Formula  Symmetry  Case  Method  Remark  Result
3R-CuAlO2  -  oxygen monovacancy  r2SCAN with HSE06 band edges  further charges may be stable  zero phonon line (electron capture at charge +1) 2.38 eV; relaxation energy (electron capture at charge +1) 0.55 eV; mean phonon energy (electron capture at charge +1) 51 meV; lower bound on the Huang Rhys factor (electron capture at charge +1) 10.9; classical barrier to nonradiative capture (electron capture at charge +1) 1.51 eV; emission peak if radiative (electron capture at charge +1) 1.83 eV
AgMg2AlSe4  I-42m  Mg vacancy  r2SCAN+rVV10 with HSE06 band edges  further charges may be stable  zero phonon line (electron capture at charge -1) 1.43 eV; relaxation energy (electron capture at charge -1) 0.35 eV; mean phonon energy (electron capture at charge -1) 32 meV; lower bound on the Huang Rhys factor (electron capture at charge -1) 11.3; classical barrier to nonradiative capture (electron capture at charge -1) 0.81 eV; emission peak if radiative (electron capture at charge -1) 1.07 eV
wolframite InTaO4  P2/c, #13  nitrogen atom occupying an oxygen lattice site, 4g (0.29, 0.4, 0.06)  r2SCAN with HSE06 band edges  -  zero phonon line (electron capture at charge 0) 3.05 eV; relaxation energy (electron capture at charge 0) 1.09 eV; mean phonon energy (electron capture at charge 0) 56 meV; lower bound on the Huang Rhys factor (electron capture at charge 0) 19.7; classical barrier to nonradiative capture (electron capture at charge 0) 0.87 eV; emission peak if radiative (electron capture at charge 0) 1.95 eV
tetragonal Hf3SiO8  I-42m, #121  hafnium self-interstitial  r2SCAN with HSE06 band edges  further charges may be stable  zero phonon line (hole capture at charge +2) 3.41 eV; relaxation energy (hole capture at charge +2) 0.66 eV; mean phonon energy (hole capture at charge +2) 70 meV; lower bound on the Huang Rhys factor (hole capture at charge +2) 9.4; classical barrier to nonradiative capture (hole capture at charge +2) 2.89 eV; emission peak if radiative (hole capture at charge +2) 2.75 eV